Computed values

1. aqueous cleavage of the Si-O bond of Si(OSi(OH)3)F2-OSi(OH)3 (a cluster model of SiO2) by H3PO4, 3 further explicit waters, etchant at 1 mol/L, associative path: r²SCAN-D4/SMD//B3LYP-D4 (remark: this method missed its lab check) effective activation Gibbs energy at 25 °C (maximum rise above the lowest preceding minimum, reactants included) 35.4 kJ mol⁻¹, common logarithm of the transition-state theory (TST) rate per bond per second in 1 molar etchant at 25 °C 6.6
2. NH3-aided aqueous reaction of water with the TiO2 model cluster Ti(OH)3-OTi(OH)3 that breaks the Ti–O bond, 3 further explicit waters, etchant at 1 mol/L, hydrolysis: PBE0-D3(BJ)/SMD//B3LYP-D4 (remark: this method missed its lab check; the metal has fewer neighbors than in many solids, so may react far more easily than its film; the metal may hold too few waters; ωB97M-V's barriers on metals are below measured ones; forms with a further bridge, which can be much lower, were left out) effective activation Gibbs energy at 25 °C (maximum rise above the lowest preceding minimum, reactants included) 44.9 kJ mol⁻¹, common logarithm of the transition-state theory (TST) rate per bond per second in 1 molar etchant at 25 °C 4.9
3. oxidative attack of aqueous HO2⁻ on the Ge–H bond of GeH3-H, 3 further explicit waters, etchant at 1 mol/L, one-step oxidation: r²SCAN-D4/SMD//B3LYP-D4 (remark: this method missed its lab check; ωB97M-V's barriers for Ge and SiGe are far above those from measured etch rates) effective activation Gibbs energy at 25 °C (maximum rise above the lowest preceding minimum, reactants included) 85.6 kJ mol⁻¹, common logarithm of the transition-state theory (TST) rate per bond per second in 1 molar etchant at 25 °C -2.2
4. the aqueous oxidation of the Ge-Ge bond of Ge(GeH3)3-GeH3 (a cluster model of germanium) by peracetic acid, 3 further explicit waters, etchant at 1 mol/L, one-step oxidation: ωB97M-V/C-PCM//B3LYP-D4 (remark: this method missed its lab check; B3LYP-D4 and ωB97M-V disagree, so the saddle may be misplaced; probably too high, as this functional overestimates saddles with a long O-O bond; ωB97M-V's barriers for Ge and SiGe are far above those from measured etch rates) effective activation Gibbs energy at 25 °C (maximum rise above the lowest preceding minimum, reactants included) 173.4 kJ mol⁻¹, common logarithm of the transition-state theory (TST) rate per bond per second in 1 molar etchant at 25 °C -17.6
5. Si-Si scission by OH⁻(aq) (Si model cluster: Si(OH)3-SiH3), 6 further explicit waters, etchant at 1 mol/L, associative path: LC-ωPBE-D3(BJ)/SMD//B3LYP-D4 (remark: this method missed its lab check) effective activation Gibbs energy at 25 °C (maximum rise above the lowest preceding minimum, reactants included) 57.8 kJ mol⁻¹, common logarithm of the transition-state theory (TST) rate per bond per second in 1 molar etchant at 25 °C 2.7
6. the aqueous oxidation of the Ge-Sn bond of GeF3-SnH3 (a cluster model of GeSn) by peracetic acid, 3 further explicit waters, etchant at 1 mol/L, multistep oxidation: LC-ωPBE-D3(BJ)/SMD//B3LYP-D4 (remark: this method missed its lab check) largest free energy barrier at 25 °C measured from the reactants or any preceding on- or off-pathway minimum 109.1 kJ mol⁻¹, common logarithm of the transition-state theory (TST) rate per bond per second in 1 molar etchant at 25 °C -6.3
7. acid hydrolysis of the Si–O bond in the SiO2 cluster model Si(OH)F2-OSi(OH)3 by aqueous H3O⁺, 3 further explicit waters, etchant at 1 mol/L, associative path: ωB97M-V/SMD//B3LYP-D4 (remark: this method missed its lab check; probably too high, as the hydronium must stay beside the bond) effective activation Gibbs energy at 25 °C (maximum rise above the lowest preceding minimum, reactants included) 74.3 kJ mol⁻¹, common logarithm of the transition-state theory (TST) rate per bond per second in 1 molar etchant at 25 °C -0.2, log_10 of the second-order transition-state theory rate constant per bond in M⁻¹ s⁻¹ (25 °C, dilute limit) -0.2
8. Si-H cleavage by OH⁻(aq) in Si(SiH3)F2-H (cluster model for Si), 3 further explicit waters, etchant at 1 mol/L, an alternative to the lowest path found, associative path: ωB97M-V/SMD//B3LYP-D4 (remark: this method missed its lab check; rough, as a constrained structure stands in for a saddle) effective activation Gibbs energy at 25 °C (maximum rise above the lowest preceding minimum, reactants included) 77.8 kJ mol⁻¹
9. cleavage of the W–O bond by H2SO4 in water for the WO2(OH)-OWO2OH cluster model of WO3, 3 further explicit waters, etchant at 1 mol/L, its parts already together, an alternative to the lowest path found, a path on which the metal first binds the new group: r²SCAN-D4/SMD//B3LYP-D4 (remark: this method missed its lab check; rough, as a constrained structure stands in for a saddle; the metal has fewer neighbors than in many solids, so may react far more easily than its film; the metal may hold too few waters; ωB97M-V's barriers on metals are below measured ones; forms with a further bridge, which can be much lower, were left out) effective activation Gibbs energy at 25 °C (maximum rise above the lowest preceding minimum, reactants included) 51.6 kJ mol⁻¹
10. reaction Si(SiH3)F2-SiH3 + HF (Si-Si cleavage, aqueous, Si cluster model), no further explicit waters, etchant at 1 mol/L, direct path with no adduct: ωB97M-V/SMD//B3LYP-D4 (remark: this method missed its lab check) effective activation Gibbs energy at 25 °C (maximum rise above the lowest preceding minimum, reactants included) 164.1 kJ mol⁻¹, common logarithm of the transition-state theory (TST) rate per bond per second in 1 molar etchant at 25 °C -16.0, log_10 of the second-order transition-state theory rate constant per bond in M⁻¹ s⁻¹ (25 °C, dilute limit) -16.0
11. aqueous cleavage of the Zn-O bond of Zn(OH)(H2O)2-OZn(OH)(H2O)2 (a cluster model of an oxide of In, Ga, Zn or Sn, such as IGZO or ITO) by Cl⁻, 3 further explicit waters, etchant at 1 mol/L, a path on which the metal first binds the new group: LC-ωPBE-D3(BJ)/SMD//B3LYP-D4 (remark: this method missed its lab check; the metal has fewer neighbors than in many solids, so may react far more easily than its film; the metal may hold too few waters; ωB97M-V's barriers on metals are below measured ones; forms with a further bridge, which can be much lower, were left out) effective activation Gibbs energy at 25 °C (maximum rise above the lowest preceding minimum, reactants included) 42.7 kJ mol⁻¹, common logarithm of the transition-state theory (TST) rate per bond per second in 1 molar etchant at 25 °C 5.3
12. aqueous cleavage of the Si-O bond of Si(OSi(OH)3)(OH)2-OSi(OH)3 (a cluster model of SiO2) by HF2⁻, 3 further explicit waters, etchant at 1 mol/L, an alternative to the lowest path found, associative path: r²SCAN-D4/SMD//B3LYP-D4 (remark: this method missed its lab check) effective activation Gibbs energy at 25 °C (maximum rise above the lowest preceding minimum, reactants included) 43.1 kJ mol⁻¹
13. aqueous cleavage of the Si-As bond of SiH2(OH)-AsH2 (a cluster model of arsenic-doped silicon) by F⁻, 3 further explicit waters, etchant at 1 mol/L, associative path: LC-ωPBE-D3(BJ)/SMD//B3LYP-D4 (remark: this method missed its lab check) effective activation Gibbs energy at 25 °C (maximum rise above the lowest preceding minimum, reactants included) 51.8 kJ mol⁻¹, common logarithm of the transition-state theory (TST) rate per bond per second in 1 molar etchant at 25 °C 3.7
14. the aqueous cleavage of the Sn-N bond of Sn(OH)3-NHSn(OH)3 (a cluster model of the oxidised surface of a nitride of Sn) by H3PO4, 3 further explicit waters, etchant at 1 mol/L, a path on which the metal first binds the new group: LC-ωPBE-D3(BJ)/SMD//B3LYP-D4 (remark: this method missed its lab check; rough, as its top isn't a saddle; the metal has fewer neighbors than in many solids, so may react far more easily than its film; the metal may hold too few waters; ωB97M-V's barriers on metals are below measured ones; forms with a further bridge, which can be much lower, were left out) effective activation Gibbs energy at 25 °C (maximum rise above the lowest preceding minimum, reactants included) 63.3 kJ mol⁻¹, common logarithm of the transition-state theory (TST) rate per bond per second in 1 molar etchant at 25 °C 1.7
15. the aqueous cleavage of the Si-Cl bond of SiH3-Cl by water (helped by HF), 3 further explicit waters, etchant at 1 mol/L, associative path: LC-ωPBE-D3(BJ)/SMD//B3LYP-D4 (remark: this method missed its lab check) effective activation Gibbs energy at 25 °C (maximum rise above the lowest preceding minimum, reactants included) 32.1 kJ mol⁻¹, common logarithm of the transition-state theory (TST) rate per bond per second in 1 molar etchant at 25 °C 7.2
16. Si-N cleavage reaction in the SiN_x wet etch by aqueous H3PO4 (model cluster Si(NH2)F2-NHSiH3), 3 further explicit waters, etchant at 1 mol/L, associative path: LC-ωPBE-D3(BJ)/SMD//B3LYP-D4 (remark: this method missed its lab check; probably overstates the barrier, as another protonated group would leave first; ωB97M-V's Si-N barriers are far below those from measured etch rates) effective activation Gibbs energy at 25 °C (maximum rise above the lowest preceding minimum, reactants included) 45.8 kJ mol⁻¹, common logarithm of the transition-state theory (TST) rate per bond per second in 1 molar etchant at 25 °C 4.8
17. Si–O bond cleavage in Si(OH)3-OSiH3 (a cluster model of SiO2) by OH⁻ in aqueous solution, 2 further explicit waters, etchant at 1 mol/L, associative path: r²SCAN-D4/SMD//B3LYP-D4 (remark: this method missed its lab check) effective activation Gibbs energy at 25 °C (maximum rise above the lowest preceding minimum, reactants included) 49.7 kJ mol⁻¹, common logarithm of the transition-state theory (TST) rate per bond per second in 1 molar etchant at 25 °C 4.1
18. the aqueous cleavage of the Ge-F bond of [GeF4-F]⁻ by water (helped by HF), 3 further explicit waters, etchant at 1 mol/L, associative path: ωB97M-V/SMD//B3LYP-D4 (remark: this method missed its lab check) effective activation Gibbs energy at 25 °C (maximum rise above the lowest preceding minimum, reactants included) 64.4 kJ mol⁻¹, common logarithm of the transition-state theory (TST) rate per bond per second in 1 molar etchant at 25 °C 1.5, log_10 of the second-order transition-state theory rate constant per bond in M⁻¹ s⁻¹ (25 °C, dilute limit) 4.9
19. Si-N cleavage reaction in silicon nitride wet etching by aqueous OH⁻ (model cluster Si(OH)3-NH2), 4 further explicit waters, etchant at 1 mol/L, associative path: PBE0-D3(BJ)/SMD//B3LYP-D4 (remark: this method missed its lab check; ωB97M-V's Si-N barriers are far below those from measured etch rates) effective activation Gibbs energy at 25 °C (maximum rise above the lowest preceding minimum, reactants included) 54.7 kJ mol⁻¹, common logarithm of the transition-state theory (TST) rate per bond per second in 1 molar etchant at 25 °C 3.2
20. H3PO4-aided aqueous reaction of water with the SiO2 model cluster SiF3-OSiH3 that breaks the Si–O bond, 3 further explicit waters, etchant at 1 mol/L, associative path: r²SCAN-D4/SMD//B3LYP-D4 (remark: this method missed its lab check) effective activation Gibbs energy at 25 °C (maximum rise above the lowest preceding minimum, reactants included) 46.2 kJ mol⁻¹, common logarithm of the transition-state theory (TST) rate per bond per second in 1 molar etchant at 25 °C 4.7
21. the aqueous cleavage of the Si-O bond of Si(NH2)(OH)2-OSiH3 (a cluster model of silicon oxynitride) by F⁻, 3 further explicit waters, etchant at 1 mol/L, associative path: DLPNO-CCSD(T)/CBS//B3LYP-D4 plus ωB97M-V/SMD solvation (remark: this method missed its lab check) effective activation Gibbs energy at 25 °C (maximum rise above the lowest preceding minimum, reactants included) 64.1 kJ mol⁻¹, common logarithm of the transition-state theory (TST) rate per bond per second in 1 molar etchant at 25 °C 1.6
22. wet-etch step in which HF in water breaks the Si-C bond of the SiC or SiCO model cluster Si(OH)3-CH2SiH3, 4 further explicit waters, etchant at 1 mol/L, an alternative to the lowest path found, associative path: ωB97M-V/C-PCM//B3LYP-D4 (remark: this method missed its lab check) effective activation Gibbs energy at 25 °C (maximum rise above the lowest preceding minimum, reactants included) 171.7 kJ mol⁻¹
23. aqueous cleavage of the Si-B bond of SiH2(OH)-BH3⁻ (a cluster model of boron-doped silicon) by water, 3 further explicit waters, in pure water, direct path with no adduct: LC-ωPBE-D3(BJ)/SMD//B3LYP-D4 (remark: this method missed its lab check) effective activation Gibbs energy at 25 °C (maximum rise above the lowest preceding minimum, reactants included) 140.1 kJ mol⁻¹, log₁₀(k_TST/s⁻¹) per bond (pure H₂O, 25 °C) -11.8
24. the aqueous cleavage of the Si-N bond of Si(CH2SiH3)(OH)2-NHSiH3 (a cluster model of SiCN) by water, 3 further explicit waters, in pure water, an alternative to the lowest path found, associative path: LC-ωPBE-D3(BJ)/SMD//B3LYP-D4 (remark: this method missed its lab check; ωB97M-V's Si-N barriers are far below those from measured etch rates) effective activation Gibbs energy at 25 °C (maximum rise above the lowest preceding minimum, reactants included) 97.0 kJ mol⁻¹
25. aqueous cleavage of the Si-O bond of Si(OH)-O at a corner of the prism Si6O9, on the edge between its two triangles, whose other corners bear H (a cluster model of SiO2) by HF with H3O⁺, 3 further explicit waters, etchant at 1 mol/L, its parts already together, an alternative to the lowest path found, associative path: ωB97M-V/SMD//B3LYP-D4 (remark: this method missed its lab check) effective activation Gibbs energy at 25 °C (maximum rise above the lowest preceding minimum, reactants included) 70.0 kJ mol⁻¹
26. H3O⁺-assisted cleavage of the Si–N bond of Si(NHSiH3)(OH)2-NHSiH3 (a Si3N4 model cluster) by HF in water, 3 further explicit waters, etchant at 1 mol/L, its parts already together, an alternative to the lowest path found, associative path: r²SCAN-D4/SMD//B3LYP-D4 (remark: this method missed its lab check; rough, as a constrained structure stands in for a saddle; ωB97M-V's Si-N barriers are far below those from measured etch rates) effective activation Gibbs energy at 25 °C (maximum rise above the lowest preceding minimum, reactants included) 32.5 kJ mol⁻¹
27. acid hydrolysis of the Si–O bond in the SiO2 cluster model Si(OH)2F-OSiH3 by aqueous H3O⁺, 4 further explicit waters, etchant at 1 mol/L, associative path: LC-ωPBE-D3(BJ)/SMD//B3LYP-D4 (remark: this method missed its lab check; probably too high, as the hydronium must stay beside the bond) effective activation Gibbs energy at 25 °C (maximum rise above the lowest preceding minimum, reactants included) 70.6 kJ mol⁻¹, common logarithm of the transition-state theory (TST) rate per bond per second in 1 molar etchant at 25 °C 0.4
28. aqueous oxidation of the Si-Ge bond of Si(GeH3)(OH)2-GeH3 (a cluster model of SiGe) by peracetic acid with HF, 3 further explicit waters, etchant at 1 mol/L, its parts already together, multistep oxidation: ωB97M-V/C-PCM//B3LYP-D4 (remark: this method missed its lab check; ωB97M-V's barriers for Ge and SiGe are far above those from measured etch rates) effective activation Gibbs energy at 25 °C (maximum rise above the lowest preceding minimum, reactants included) 83.4 kJ mol⁻¹, log₁₀(k_TST/s⁻¹) per bond (25 °C, [preassociated etchant] = 1 M) -1.8
29. the aqueous cleavage of the Si-O bond of SiF2-O in the ring SiF2O(SiH2O)4 (a cluster model of SiO2) by HF, 3 further explicit waters, etchant at 1 mol/L, associative path: ωB97M-V/C-PCM//B3LYP-D4 (remark: this method missed its lab check) effective activation Gibbs energy at 25 °C (maximum rise above the lowest preceding minimum, reactants included) 47.2 kJ mol⁻¹, common logarithm of the transition-state theory (TST) rate per bond per second in 1 molar etchant at 25 °C 4.5
30. cleavage of the Y–O bond by HF in water for the Y(OH)F(H2O)-OY(OH)2(H2O) cluster model of Y2O3, 3 further explicit waters, etchant at 1 mol/L, a path on which the metal first binds the new group: PBE0-D3(BJ)/SMD//B3LYP-D4 (remark: this method missed its lab check; another path, with a much lower barrier, may be taken instead; the metal has fewer neighbors than in many solids, so may react far more easily than its film; the metal may hold too few waters; ωB97M-V's barriers on metals are below measured ones; forms with a further bridge, which can be much lower, were left out) effective activation Gibbs energy at 25 °C (maximum rise above the lowest preceding minimum, reactants included) 37.0 kJ mol⁻¹, common logarithm of the transition-state theory (TST) rate per bond per second in 1 molar etchant at 25 °C 6.3
31. the aqueous cleavage of the Si-N bond of Si(NH2)F2-NH2 (a cluster model of silicon nitride) by H3PO4, 3 further explicit waters, etchant at 1 mol/L, an alternative to the lowest path found, associative path: ωB97M-V/C-PCM//B3LYP-D4 (remark: this method missed its lab check; ωB97M-V's Si-N barriers are far below those from measured etch rates) effective activation Gibbs energy at 25 °C (maximum rise above the lowest preceding minimum, reactants included) 59.6 kJ mol⁻¹
32. neutral hydrolysis of the Ge–H bond of SiGe in aqueous media (cluster model: GeH(SiH3)F–H), 3 further explicit waters, in pure water, associative path: ωB97M-V/SMD//B3LYP-D4 (remark: this method missed its lab check; ωB97M-V's barriers for Ge and SiGe are far above those from measured etch rates) effective activation Gibbs energy at 25 °C (maximum rise above the lowest preceding minimum, reactants included) 137.7 kJ mol⁻¹, log₁₀(k_TST/s⁻¹) per bond (pure H₂O, 25 °C) -11.3